CuFe2InSe4 (001) (I-42m, no. 121), half a plane of Fe termination above 2 Se, from the bulk band edges by r2SCAN meta-GGA => E_vac − E_CBM 5.2 eV
BaMg2F6 (100) (P4/mmm, no. 123), half a plane of BaF2 termination above Mg2F4, from the bulk band edges by r2SCAN meta-GGA => E_vac − E_VBM 7.8 eV
3R-moly disulfide (R3m, no. 160), Mo_S, site 3a: 0 0 0.25 by r2SCAN+rVV10 with HSE06 band edges => (1+/0) CTL above the VBM 0.54 eV, donor ionization energy (1+/0) 0.88 eV, acceptor ionization energy (0/1-) 0.85 eV, (0/1-) CTL below the CBM 0.57 eV
Heusler Ni2TiIn (111), half a plane of In termination above Ni by r2SCAN meta-GGA => work function 4.6 eV
MgCd3Se4 (P-43m, no. 215), Va_Mg by r2SCAN+rVV10 with HSE06 band edges => (1-/2-) CTL above the VBM 1.21 eV, (1-/2-) CTL below the CBM 0.83 eV
MnSnSb2O8 (010) (Cmmm, no. 65), 2 O termination above MnSnSb2O4 by r2SCAN meta-GGA => magnetic moment within the atomic spheres of the uppermost Mn atoms 4.03 Bohr magnetons
Sr6CaHf(BO3)6 (R-3, no. 148), Al_Hf by DD-RSH-CAM (remark: further charges may be stable) => acceptor ionization energy (0/1-) 2.23 eV, (0/1-) CTL below the CBM 6.34 eV
K3ZnH5 (I4/mcm), (110) surface, ending in K2H2 over K and, on the other side, ending in K over 2 H by r2SCAN meta-GGA => avg. surface energy γs 0.32 J/m², energy of occupied surface states above the valence band maximum 0.25 eV, isotropic part of the mean tensile surface stress 0.1 N/m